Computed values

formula; symmetry; system; method; remark; result; measured
BaSrCa2Au4Ag4; C2/m; -; PBEsol; -; enthalpy of formation -0.49 eV atom⁻¹; -
As1 Ga4 N1 P1 Sb1; I-4; -; r2SCAN; -; hole conductivity effective mass (directional harmonic mean) 0.231 m0; -
CoPt3; I4/mmm; -; optB86b-vdW; -; "electronic density of states near the Fermi level (within about 0.2 eV) 1.315 states/eV per atom; average Fermi velocity 3.128 10⁵ m/s; spin polarization ratio near the Fermi energy -21.72 %; highest spin magnetic moment among all atomic sites 1.895 Bohr magnetons"; CoPt3 (Cu3Au type, Pm-3m): ordered moment 1.64 μB (for Co, atomically ordered)
Bi2 O6 Pb1 Sn1; R3; -; HSE06; without LO-TO splitting; ω_max(Γ) 592 cm⁻¹; -
Cd4SnSe5; I4/mmm; +1% uniaxial strain along [110]; PBEsol; -; "electronic density of states near the Fermi level (within about 0.2 eV) 0.188 states/eV per atom; strain energy 0.555 meV/atom; σ (uniaxial, tension positive) 0.850 GPa"; -
Li2SiSe3; Cc; -; HSE06; -; V/N 22.9 Å³ per atom; -
Cu2 Mg1 Sr1; P6_3/mmc; -; PBEsol; -; bulk elastic modulus 42 GPa; -
Ni1 Pt2 W1; I4/mmm; -; HISS; -; V/N 13.7 Å³ per atom; -